First-principles data

[DFT-PBEsol] HfTi7Si8 in Pm, -1% uniaxial strain along [010]: DOS near EF (about ±0.4 eV) = 0.390 states/eV per atom, strain energy per atom = 1.074 meV atom⁻¹, uniaxial stress σ (positive in tension) = -2.084 GPa
[LAK] tantalum niobium arsenide (TaNb5As6) in No. 187: DOS near EF (about ±0.4 eV) = 0.217 states/eV per atom
[DFT-PBEsol] ZrTa6C7 in R-3m, +0.75% biaxial strain in the (0001) plane: DOS near EF (about ±0.4 eV) = 0.298 states/eV per atom, strain energy per atom = 2.442 meV atom⁻¹, mean in-plane stress (negative in compression) = 4.635 GPa
[PBE+rVV10L] intermetallic Fe2CoPt in No. 25, +1.6% biaxial strain in (001), no Poisson relaxation: DOS near EF (about ±0.4 eV) = 0.727 states/eV per atom, spin polarization P close to the Fermi level = -54.92 %, largest on-site spin moment = 2.912 Bohr magnetons